DFT results

Crystal, Case, Functional, new Ge-Ge bond length in the product [angstrom], Product-state bond length of the newly formed Ge–Cl bond [angstrom]
chlorine-terminated Si(001)-2×1 surface, "reaction GeH2(g) + Cl* → GeH2Cl* (insertion in a surface bond) at a surface Ge atom next to Si, 2.36 nm² surface cell", r2SCAN+rVV10, 2.42, 2.16